WC (space group P-6m2, hexagonal), Ar_i center, another low-energy configuration, substitutional Ar on the C sublattice with the ejected C left off-lattice, Ar with 6 W and 8 C neighbors and 0.17 Å from the closest C site of the perfect crystal by r²SCAN+rVV10 on rescaled r²SCAN geometries (remark: not checked against measurements; the small cell strains the interstitial, raising its energy) => relative energy (above r2SCAN's most stable site, which has Ar next to 6 W and 9 C, host C displaced off the lattice sites; without zero-point energy) 0.17 eV
TiSi2 (space group Cmcm, orthorhombic), Ar_i center, another low-energy configuration, substitutional Ar on the Si sublattice with the ejected Si left off-lattice, Ar with 2 Ti and 7 Si neighbors and 0.69 Å from the closest Si site of the perfect crystal by r²SCAN+rVV10 on rescaled r²SCAN geometries (remark: not checked against measurements; the lowest interstitial has a host atom off its site, which may take a high barrier to reach; the small cell strains the interstitial, raising its energy) => relative energy (above r2SCAN's most stable site, which has Ar next to 2 Ti and 7 Si, host Si displaced off the lattice sites; without zero-point energy) 0.10 eV
NbAl3 (space group I4/mmm, tetragonal), Cl_i center, other low-energy Cl position, neighbors Al ×5 and Nb ×1, 1.43 Å to the nearest regular Al lattice site, off-site host Al by r²SCAN+rVV10 on rescaled r²SCAN geometries (remark: not checked against measurements) => relative energy (above r2SCAN's most stable site, which has Cl next to 5 Al and 1 Nb; without zero-point energy) 0.00 eV
W (space group Pm-3n, cubic), He_i center, alternative low-energy site, He coordinated by 4 W, 1.61 Å from the nearest ideal W position by RPBE on rescaled r²SCAN geometries (remark: not checked against measurements) => relative energy (above r2SCAN's most stable site, which has He next to 4 W; without zero-point energy) 0.08 eV
MoP (space group P-6m2, hexagonal), C_i center, other low-energy C position, neighbors P ×1 and Mo ×3, 0.95 Å to the nearest regular P lattice site, off-site host P by PBEsol on rescaled r²SCAN geometries (remark: not checked against measurements) => relative energy (above r2SCAN's most stable site, which has C next to 3 Mo and 6 P; without zero-point energy) 0.33 eV
VSi2 (space group P6222), interstitial O, another low site, O next to 2 Si and 1 V, 1.39 Å from the nearest ideal Si site by PBEsol on rescaled r²SCAN geometries (remark: not checked against measurements) => relative energy (above r2SCAN's most stable site, which has O next to 2 Si and 2 V; without zero-point energy) 0.14 eV
NiSi (space group Pnma, orthorhombic), P_i center, other low-lying configuration, P substitutes for a kicked-out Ni, 3 Ni and 4 Si nearest neighbours, Ni sublattice distorted, 0.54 Å off nearest ideal Ni site by DFT-r2SCAN (remark: not checked against measurements; the lowest interstitial has a host atom off its site, which may take a high barrier to reach) => relative energy (above r2SCAN's most stable site, which has P next to 5 Ni and 2 Si, one Si atom moved from its own site to a site of Ni, host Ni displaced off the lattice sites; without zero-point energy) 0.01 eV
Ta2C (space group P-3m1, trigonal), B_i center, another low-energy configuration, substitutional B on the C sublattice with the ejected C left off-lattice, B with 6 Ta and 1 C neighbors and 0.11 Å from the closest C site of the perfect crystal by RPBE on rescaled r²SCAN geometries (remark: not checked against measurements) => relative energy (above r2SCAN's most stable site, which has B next to 6 Ta and 2 C; without zero-point energy) 0.09 eV